Simulation summary

* MgCr3VS8 in R3m: r2SCAN density 3.31 g/cm³, energy above competing phases 42 meV/atom, cohesive energy 4.19 eV/atom
* greenockite (cadmium sulfide): r2SCAN density 4.72 g/cm³, cohesive energy 2.82 eV/atom; vs measured: density = 4.82 g/cm³ (300 K), cohesive energy = 128 kcal/mol
* orthorhombic zinc silicon nitride: r2SCAN density 4.91 g/cm³, energy above competing phases -207 meV/atom, cohesive energy 4.88 eV/atom
* AlSiTe3 in P-31m: r2SCAN+rVV10 density 4.99 g/cm³, energy above competing phases -15 meV/atom, cohesive energy 3.54 eV/atom
* zinc-blende cadmium selenide in F-43m: r2SCAN density 5.51 g/cm³, energy above competing phases -415 meV/atom, cohesive energy 2.56 eV/atom; vs measured: density = 5.74 g/cm³ (zincblende, 300 K); CdSe (P63mc): cohesive energy = 108.8 kcal/mol, or 2.359 eV per atom (atomization energy per formula unit)
* BaPb2As2 in R-3m: rev-vdW-DF2 density 7.26 g/cm³, energy above competing phases -68 meV/atom, states at Fermi level 0.01 per eV per atom
* fluorite-type barium fluoride: r2SCAN density 4.90 g/cm³, energy above competing phases -848 meV/atom, cohesive energy 5.45 eV/atom; vs measured: density = 4.89 g/cm³ (printed as specific gravity), cohesive energy = 5.29 eV per atom (fluorite)
* MnRu3Si8 in P4/mmm: r2SCAN density 5.80 g/cm³, energy above competing phases 135 meV/atom, cohesive energy 5.30 eV/atom, states at Fermi level 0.22 per eV per atom
* Sr2BeO3 in Cmce: r2SCAN density 4.85 g/cm³, energy above competing phases 15 meV/atom, cohesive energy 5.62 eV/atom
* BaSrNBr in R3m: r2SCAN density 4.94 g/cm³, energy above competing phases 4 meV/atom, cohesive energy 3.97 eV/atom
* Cs7Ni4F15 in P2_1/c: r2SCAN+U density 4.91 g/cm³, energy above competing phases -6 meV/atom
* Ti2ZnAl in P4/mmm: r2SCAN density 4.94 g/cm³, energy above competing phases 1 meV/atom, cohesive energy 3.96 eV/atom, states at Fermi level 0.45 per eV per atom